Calculated properties

C4H4Cl2HgN2O (space group P2_1/c, no. 14) (at 4.5 GPa) was studied in SCAN+rVV10 (remark: doubtful), where its hole eff. mass (directional harmonic avg.) equals 5.179 m₀. Within AM05, Na3 P1 Se4 (space group Pmn2_1, no. 31) (remark: doubtful) is found to have a hole eff. mass (directional harmonic avg.) of 2.084 m₀. Within DFT (PBEsol), Ga1 I3 Na2 (space group C2/m, no. 12) (C2/m order) (remark: doubtful) is found to have a hole eff. mass (directional harmonic avg.) of 1.310 m₀. Within DFT (PBEsol), Cd2 Pb1 S1 Se2 (space group Cm, no. 8) (remark: doubtful) is found to have a hole eff. mass (directional harmonic avg.) of 0.908 m₀. Ag2PuCl6 (space group C2/m) was studied in DFT (PBEsol) (remark: doubtful: the gap is so narrow that the bands may be inverted), where its hole eff. mass (directional harmonic avg.) equals 4.091 m₀. K6H4ClF (space group C2/m) was studied in optB88-vdW (remark: doubtful), where its hole eff. mass (directional harmonic avg.) equals 3.266 m₀. β-PbO (-1.6% uniaxial strain along [001]) was studied in GLLB-SC, where its hole eff. mass (directional harmonic avg.) equals 3.647 m₀. Cd1 Mg1 Se5 Zn3 (space group Imm2, no. 44) was studied in r2SCAN meta-GGA, where its hole eff. mass (directional harmonic avg.) equals 0.356 m₀.